* In$_3$As$_2$Sb (space group P3m1): WC formation energy -0.14 eV/atom